First-principles data

LaSb₃O₁₄P₂ (R3̄m, no. 166); r²SCAN; electronic contribution to the dielectric constant from r2SCAN: 3.06
SbSe₂ (C2/m, no. 12); r2SCAN+rVV10; calculated density: 5.27 g cm⁻³; signed distance to the hull of all other phases (positive above): 25 meV per atom; atomisation energy per atom: 2.95 eV/atom
MgCu2-type Ni₂Sc, (210) slab, treated as non-magnetic; r²SCAN; workfunction: 3.83 eV
KBaScWO6 (F-43m); r²SCAN; shear elastic modulus: 99 GPa; E-modulus: 247 GPa
CaMg26O27 (Fm-3m), (100) surface, another cut; r2SCAN+rVV10; surface energy per unit area: 1.28 J/m^2
Ga₄Ru₄Sc (I4mm, no. 107), (110) slab; r²SCAN; surface energy per unit area: 1.62 J/m^2
Cu₂BaO₄ (P4/mnc, no. 128); r²SCAN; formation energy from the elements: -1.39 eV/atom
Sn₃As₂O (Cm, no. 8); r²SCAN; calculated density: 6.12 g cm⁻³; signed distance to the hull of all other phases (positive above): 197 meV per atom; atomisation energy per atom: 3.38 eV/atom; DOS at E_F: 0.26 per eV per atom
InZn₄AsSe₄ (P1, no. 1); r2SCAN+rVV10; net spin moment: 0.00 Bohr magnetons per atom
Al₂Be₃F₁₂ (R3̄c, no. 167), ion: F, by: vacancy, directions: 3; r2SCAN (on a learned potential's structures, which DFT didn't relax again where its forces were small, with any size correction from that potential's own relaxations) (remark: here with no correction for the supercell's size); 3D F vacancy migration barrier: 0.82 eV
TiZrN₂ (R3̄m, no. 166); r²SCAN; formation energy from the elements: -1.76 eV/atom
BaO (I4₁md, no. 109); HSE; calculated minimum vertical gap between the valence and conduction bands: 3.85 eV; calculated band gap including spin-orbit coupling: 3.79 eV; vs lab value: BaO (NaCl type, Fm-3m): smallest direct gap = 3.98 eV (single crystal, 2 K, direct gap at X point); BaO (phase not stated): band gap = 3.98 eV (2 K, direct, at X)